Computed values

- Mg4CdHgSe6 (P1): HSE12 (remark: doubtful: it includes the strain energy of another functional's geometry) formation energy referenced to the Cc phases of Mg2CdSe3 and Mg2HgSe3 0.048 meV atom⁻¹